Calculated properties

crystal; space group; method; remark; result
iron gallium iridium oxide (FeGaIrO₆); P3̄1c; r2SCAN+U; may be too low, without LO-TO splitting; upper limit of the phonon spectrum 729 cm⁻¹
β-LaS₂; -; r2SCAN; -; "upper limit of the phonon spectrum 447 cm⁻¹; highest LO phonon frequency at Γ 447 cm⁻¹; average phonon frequency 187 cm⁻¹; θD (from mean phonon frequency) 360 K; width of the widest forbidden frequency range between phonon bands 134 cm⁻¹; zero-point vibrational energy 34.9 meV atom⁻¹"
hafnium vanadium germanide (HfVGe); P4/nmm; r2SCAN; -; "upper limit of the phonon spectrum 315 cm⁻¹; average phonon frequency 193 cm⁻¹; θD (from mean phonon frequency) 371 K; width of the widest forbidden frequency range between phonon bands 0 cm⁻¹; zero-point vibrational energy 36.0 meV atom⁻¹; heat capacity per unit mass at constant volume and 298 K 0.229 kJ/(kg K)"
magnesium manganese tantalum oxide (Mg₂Mn₂Ta₂O₉); P3̄c1; r2SCAN+U; -; "upper limit of the phonon spectrum 800 cm⁻¹; average phonon frequency 360 cm⁻¹; θD (from mean phonon frequency) 690 K; width of the widest forbidden frequency range between phonon bands 0 cm⁻¹; zero-point vibrational energy 66.9 meV atom⁻¹; heat capacity per unit mass at constant volume and 298 K 0.431 kJ/(kg K)"
indium chromium fluoride (In₂Cr₂F₇); Cmmm; r2SCAN+U+rVV10; "has imaginary modes; may be too low, without LO-TO splitting"; upper limit of the phonon spectrum 415 cm⁻¹
double perovskite Ba₂CoReO₆; -; r2SCAN+U; may be too low, without LO-TO splitting; upper limit of the phonon spectrum 767 cm⁻¹
C1b MnPtSn; -; r2SCAN; -; "upper limit of the phonon spectrum 196 cm⁻¹; average phonon frequency 134 cm⁻¹; θD (from mean phonon frequency) 257 K; width of the widest forbidden frequency range between phonon bands 0 cm⁻¹; zero-point vibrational energy 24.9 meV atom⁻¹; heat capacity per unit mass at constant volume and 298 K 0.195 kJ/(kg K)"
K3ReO2(CN)4; P-1; r2SCAN; -; "upper limit of the phonon spectrum 2194 cm⁻¹; average phonon frequency 440 cm⁻¹; θD (from mean phonon frequency) 843 K; width of the widest forbidden frequency range between phonon bands 1261 cm⁻¹; zero-point vibrational energy 81.8 meV atom⁻¹; heat capacity per unit mass at constant volume and 298 K 0.612 kJ/(kg K)"
Co(C2H8N2)(C2O4); P-1; r2SCAN+rVV10; -; "upper limit of the phonon spectrum 3474 cm⁻¹; highest LO phonon frequency at Γ 3474 cm⁻¹; average phonon frequency 1112 cm⁻¹; θD (from mean phonon frequency) 2132 K; width of the widest forbidden frequency range between phonon bands 1338 cm⁻¹; zero-point vibrational energy 206.7 meV atom⁻¹"
lanthanum magnesium vanadium nitride (LaMg₂VN₄); Pmn2₁; r2SCAN; -; "upper limit of the phonon spectrum 849 cm⁻¹; highest LO phonon frequency at Γ 849 cm⁻¹; average phonon frequency 388 cm⁻¹; θD (from mean phonon frequency) 744 K; width of the widest forbidden frequency range between phonon bands 62 cm⁻¹; zero-point vibrational energy 72.1 meV atom⁻¹"
rhodium tantalum oxide (RhTaO₄); I4₁md; r2SCAN; -; "upper limit of the phonon spectrum 839 cm⁻¹; average phonon frequency 391 cm⁻¹; θD (from mean phonon frequency) 751 K; width of the widest forbidden frequency range between phonon bands 57 cm⁻¹; zero-point vibrational energy 72.8 meV atom⁻¹; heat capacity per unit mass at constant volume and 298 K 0.315 kJ/(kg K)"
ilmenite NaBiO3; R-3; r2SCAN; -; "upper limit of the phonon spectrum 582 cm⁻¹; highest LO phonon frequency at Γ 581 cm⁻¹; average phonon frequency 308 cm⁻¹; θD (from mean phonon frequency) 591 K; width of the widest forbidden frequency range between phonon bands 67 cm⁻¹; zero-point vibrational energy 57.3 meV atom⁻¹"